r2SCAN+rVV10 predicts that the etch step *AsH + HI(g) → I (on 1 Ga) + *AsH-H (HI splitting its H-I bond) on GaAs(110):OH,H (one OH per top Ga, one H per top As) (1.35 nm² supercell) (remark: the surface is metastable, as it has a lower form) has a length of the new As-H bond in the product of 1.50 Å.